Simulation summary

Formula & System & Method & Remark & Result \\
\hline
reaction Rh(Me-amd)(CO)2* → Rh(Me-amd)(CO)* + CO* on Rh(111) precovered with 11.4 Al per nm² & 1.57 nm² cell, Me-amd: N,N'-dimethylacetamidinate & optB88-vdW//rev-vdW-DF2 & the same calculation in rev-vdW-DF2 missed its lab check on clean surfaces' barriers; the surface itself rearranges; the layer rearranges into a higher form than its reference, and a lower one may exist; an adsorbed state may be short-lived; it may split as it lands; the layer has a lower arrangement that the search missed; the barrier may be far too high, as the path may not begin at the reactant's lowest pose; the search may have missed a lower arrangement of the layer; only an estimate, as no saddle converged & activation barrier from the adsorbed reactant 0.53 eV \\
reaction Ru(C6H6)(chd)* → Ru(chd)* + C6H6* on Ru(10-15) precovered with 5.9 O per nm² & 1.69 nm² cell, chd: 1,3-cyclohexadiene & optB88-vdW//rev-vdW-DF2 & the same calculation in rev-vdW-DF2 missed its lab check on clean surfaces' barriers; the layer rearranges into a higher form than its reference, and a lower one may exist; an adsorbate's ring lies on the surface, and has nearly left its metal; the search may have missed a lower arrangement of the layer & activation barrier from the adsorbed reactant 0.23 eV \\
the reaction Ru(Me-amd)2(CO)2* → Ru(CH3NC(CH3)NCH2)(Me-amd)(CO)2* + H* on Al-terminated RuAl(100) precovered with 13.6 H per nm² & 1.61 nm² cell, Me-amd: N,N'-dimethylacetamidinate & r2SCAN+rVV10//rev-vdW-DF2 & the same calculation in rev-vdW-DF2 missed its lab check on clean surfaces' barriers & activation barrier from the adsorbed reactant 0.99 eV; energy of the transition state relative to the gas-phase reactant -2.75 eV \\